| Crystal | Symmetry | Method | Formation energy [eV/atom] |
|---|---|---|---|
| Ag₂HgSnTe₃S | Cm, #8 | r2SCAN+rVV10 | -0.17 |